DFT results

Within DFT-r2SCAN, Zr2PdSi2 (space group Immm, #71) (remark: doubtful: the average over energy may be far from the value at the Fermi level itself, and can even change the other way) is found to have a density of states within about 0.2 eV of the Fermi level of 0.571 states/eV per atom. Within DFT-r2SCAN, Ag5SbS4 (space group C2/m, #12) (-2% uniaxial strain along [100]) is found to have an energy relative to the unstrained cell of 1.846 meV/atom and a uniaxial stress, positive in tension of -1.418 GPa.